Simulation summary

Calculations on a monoclinic Zr2NiCu(001) slab (P21/m, monoclinic) (film 11.9 angstroms in thickness) with DFT (r2SCAN) yield a DOS within ~0.2 eV of E_F of 0.893 states/eV per atom. With N12-SX, we obtain for Sc2FeAl4Ge2 (I4/mmm) a DOS within ~0.2 eV of E_F of 0.297 states/eV per atom.